First-principles data

According to r2SCAN+SOC, TiTaAlC (P-3m1) (remark: doubtful: it includes the strain energy of another functional's geometry) has an E_f of -0.7 eV atom⁻¹. At the r2SCAN level, WTi₃Si₃Ge (Pm) shows an E_f of -0.3 eV atom⁻¹. At the PBEsol level, CoCu (P-3m1) shows an E_f of 0.1 eV atom⁻¹. At the revPBE+D3(BJ) level, ordered Mg₀.₅Zn₀.₅Se (R3̄m) (remark: doubtful: it includes the strain energy of another functional's geometry) shows an E_f of -0.9 eV atom⁻¹. According to r2SCAN, CsNbWO6 (Imma) has an E_f of -2.6 eV atom⁻¹. At the SevenNet-l3i5+D3(BJ) (machine-learned potential) level, a sheet of Bi2Te2Se (R-3m) (1 layer) shows an E_f of -0.2 eV atom⁻¹. At the MACE-MPA-0+D3(BJ) (machine-learned potential) level, an isolated sheet of WSSe (R3m) (1 monolayer) shows an E_f of -0.7 eV atom⁻¹. According to PET-OMat-S (machine-learned potential), IrNiGeSi (Pmn2₁) has an E_f of -0.5 eV atom⁻¹. According to MACE-MPA-0 (machine-learned potential), Sn3PbS4 (Pm-3m) has an E_f of -0.4 eV atom⁻¹. According to LDA, PbCdTe₂ (R3m) has an E_f of -0.1 eV atom⁻¹. At the PBEsol level, ε-CoSi shows an E_f of -0.7 eV atom⁻¹. When CoSi (P213) is measured, the formation enthalpy is -100 kJ/mol (298 K). At the PBEsol level, YScN₂ (P4/mmm) (remark: doubtful: it includes the strain energy of another functional's geometry) shows an E_f of -1.9 eV atom⁻¹.